crystal	symmetry	case	method	remark	result
SrZnSb₂	Pnma	r²SCAN geometry, b < c < a setting	r²SCAN with spin–orbit coupling + Boltzmann transport with a constant mean free path	the same calculation in r2SCAN missed its lab check; without dispersion, so weakly bound layers or chains may lie too far apart; its Fermi surface is small, so slight doping could change this greatly	ordinary Hall coefficient R_0 at 295 K in a weak field parallel to a (negative for electron-like carriers) 209 ×10⁻¹⁰ m³/C; ordinary R_H (B ∥ b, B → 0, 295 K) 350 ×10⁻¹⁰ m³/C; 295 K low-field ordinary Hall coefficient (B along c, electrons negative, holes positive) 167 ×10⁻¹⁰ m³/C; directional mean of the ordinary Hall coefficient for ω_cτ ≪ 1 at 295 K (R_H < 0 for electrons) 242 ×10⁻¹⁰ m³/C
MgIr3Si7	R-3c	r2SCAN structure	r²SCAN with spin–orbit coupling + Boltzmann transport with a constant relaxation time	the same calculation in r2SCAN missed its lab check on Hall coefficients for a constant mean free path	ordinary Hall coefficient R_0 at 295 K in a weak field parallel to a (negative for electron-like carriers) 7.22 ×10⁻¹⁰ m³/C; 295 K low-field ordinary Hall coefficient (B along c, electrons negative, holes positive) 9.86 ×10⁻¹⁰ m³/C; directional mean of the ordinary Hall coefficient for ω_cτ ≪ 1 at 295 K (R_H < 0 for electrons) 8.10 ×10⁻¹⁰ m³/C
HfGa₂	I4₁/amd	structure optimized with r2SCAN	PBEsol + Boltzmann transport with a constant relaxation time	the same calculation in r2SCAN missed its lab check on Hall coefficients for a constant mean free path; a component's sign depends on the scattering that is assumed	ordinary Hall coefficient R_0 at 295 K in a weak field parallel to a (negative for electron-like carriers) 1.25 ×10⁻¹⁰ m³/C; 295 K low-field ordinary Hall coefficient (B along c, electrons negative, holes positive) 0.436 ×10⁻¹⁰ m³/C; directional mean of the ordinary Hall coefficient for ω_cτ ≪ 1 at 295 K (R_H < 0 for electrons) 0.981 ×10⁻¹⁰ m³/C
MnP-type PdGe	Pnma	r2SCAN structure, axes b < a < c	HSE06 + Boltzmann transport with a constant relaxation time	the same calculation in r2SCAN missed its lab check on Hall coefficients for a constant mean free path; a component's sign depends on the scattering that is assumed	ordinary Hall coefficient R_0 at 295 K in a weak field parallel to a (negative for electron-like carriers) -0.490 ×10⁻¹⁰ m³/C; ordinary R_H (B ∥ b, B → 0, 295 K) -2.65 ×10⁻¹⁰ m³/C; 295 K low-field ordinary Hall coefficient (B along c, electrons negative, holes positive) 0.336 ×10⁻¹⁰ m³/C; directional mean of the ordinary Hall coefficient for ω_cτ ≪ 1 at 295 K (R_H < 0 for electrons) -0.936 ×10⁻¹⁰ m³/C
LiGe	I4₁/amd	structure optimized with r2SCAN	HSE06 + Boltzmann transport with a constant relaxation time	the same calculation in r2SCAN missed its lab check on Hall coefficients for a constant mean free path	ordinary Hall coefficient R_0 at 295 K in a weak field parallel to a (negative for electron-like carriers) 8.13 ×10⁻¹⁰ m³/C; 295 K low-field ordinary Hall coefficient (B along c, electrons negative, holes positive) 2.48 ×10⁻¹⁰ m³/C; directional mean of the ordinary Hall coefficient for ω_cτ ≪ 1 at 295 K (R_H < 0 for electrons) 6.25 ×10⁻¹⁰ m³/C
LaPtAl	Pnma	DFT-r2SCAN optimised structure, b_0 < a_0 < c_0	r²SCAN + Boltzmann transport with a constant mean free path	this method missed its lab check; the mean Hall coefficient's sign depends on the scattering that is assumed; the bands' parts of the mean Hall coefficient nearly cancel, so unequal scattering could change even its sign	ordinary Hall coefficient R_0 at 295 K in a weak field parallel to a (negative for electron-like carriers) -0.910 ×10⁻¹⁰ m³/C; ordinary R_H (B ∥ b, B → 0, 295 K) -13.6 ×10⁻¹⁰ m³/C; 295 K low-field ordinary Hall coefficient (B along c, electrons negative, holes positive) -1.96 ×10⁻¹⁰ m³/C; directional mean of the ordinary Hall coefficient for ω_cτ ≪ 1 at 295 K (R_H < 0 for electrons) -5.50 ×10⁻¹⁰ m³/C
La₂Rh₂Cd	P4/mbm	structure optimized with r2SCAN	PBEsol + Boltzmann transport with a constant mean free path	the same calculation in r2SCAN missed its lab check	ordinary Hall coefficient R_0 at 295 K in a weak field parallel to a (negative for electron-like carriers) -2.72 ×10⁻¹⁰ m³/C; 295 K low-field ordinary Hall coefficient (B along c, electrons negative, holes positive) -5.64 ×10⁻¹⁰ m³/C; directional mean of the ordinary Hall coefficient for ω_cτ ≪ 1 at 295 K (R_H < 0 for electrons) -3.69 ×10⁻¹⁰ m³/C
CaGaN	P4/nmm	structure optimized with r2SCAN	r²SCAN + Boltzmann transport with a constant mean free path	this method missed its lab check; so anisotropic that a polycrystal's value can lie far from the mean	ordinary Hall coefficient R_0 at 295 K in a weak field parallel to a (negative for electron-like carriers) -8.61 ×10⁻¹⁰ m³/C; 295 K low-field ordinary Hall coefficient (B along c, electrons negative, holes positive) -1.37 ×10⁻¹⁰ m³/C; directional mean of the ordinary Hall coefficient for ω_cτ ≪ 1 at 295 K (R_H < 0 for electrons) -6.20 ×10⁻¹⁰ m³/C